First-principles data

r²SCAN run on Ba2PtSi3 [Fmmm, No. 69] finished: perceptual lightness L* = 62, a* value = 8, b* value = -8, colour coordinate C* (CIELAB) = 12
r²SCAN run on AgRuY2 [P4/mmm, No. 123] finished: perceptual lightness L* = 77, a* value = 0.00, b* value = 6, colour coordinate C* (CIELAB) = 6
r²SCAN run on CrMnNi2 [I-4m2, No. 119] finished: perceptual lightness L* = 81, a* value = 1, b* value = -3, colour coordinate C* (CIELAB) = 3
r2SCAN+rVV10 run on La8OP3Se4 [R-3m, No. 166] finished: perceptual lightness L* = 47, a* value = -9, b* value = -16, colour coordinate C* (CIELAB) = 18
r²SCAN run on Au5SiSb [P4/mmm] finished: perceptual lightness L* = 85, a* value = -2, b* value = 2, colour coordinate C* (CIELAB) = 3
r²SCAN run on NiPdPtZn [I-4m2, No. 119] finished: perceptual lightness L* = 83, a* value = -2, b* value = 0.00, colour coordinate C* (CIELAB) = 2
r²SCAN run on BiGaMg2 [P4/mmm, No. 123] finished: perceptual lightness L* = 84, a* value = -1, b* value = -6, colour coordinate C* (CIELAB) = 6
r²SCAN run on La2Cu2AsO2Te [P4mm] finished: perceptual lightness L* = 56, a* value = -3, b* value = -9, colour coordinate C* (CIELAB) = 9
r²SCAN run on Ru2Rh9Pt [P4/mmm] finished: perceptual lightness L* = 92, a* value = 0.00, b* value = 3, colour coordinate C* (CIELAB) = 3
r²SCAN run on Ag4Zn5Sn [Immm] finished: perceptual lightness L* = 87, a* value = 3, b* value = 10, colour coordinate C* (CIELAB) = 10
r²SCAN run on Mg4In2Bi [I-42d] finished: perceptual lightness L* = 89, a* value = 2, b* value = 0.00, colour coordinate C* (CIELAB) = 2
r²SCAN run on AgCu2PdSc4 [R-3m, No. 166] finished: perceptual lightness L* = 68, a* value = 11, b* value = 15, colour coordinate C* (CIELAB) = 18
r²SCAN run on Mo8TaW3 [Immm, No. 71] finished: perceptual lightness L* = 80, a* value = 3, b* value = -1, colour coordinate C* (CIELAB) = 3
r²SCAN run on Ba2Ga3In [Cm, No. 8] finished: perceptual lightness L* = 81, a* value = 0.00, b* value = -2, colour coordinate C* (CIELAB) = 2
r²SCAN run on Ge2LaMg6 [P4/mmm, No. 123] finished: perceptual lightness L* = 86, a* value = 1, b* value = 0.00, colour coordinate C* (CIELAB) = 1
r²SCAN run on Al2Si2Sr [Pnma, No. 62] finished: perceptual lightness L* = 77, a* value = 1, b* value = -4, colour coordinate C* (CIELAB) = 4